When the gas-phase reaction [AlI3]2 → 2 AlI3 is calculated with CCSD(T)//PBE0-D3(BJ), the dissociation enthalpy at 298 K is 102.4 kJ/mol.